When a parallel bilayer of GaSe-type InTe in AbbA BccB stacking (site order: bottom to top, uppercase = anion) is calculated with rev-vdW-DF2 with spin-orbit coupling (remark: not checked against measurements), the ΔV (electrostatic potential averaged over atomic sites, top layer − bottom layer) is -45.2 mV.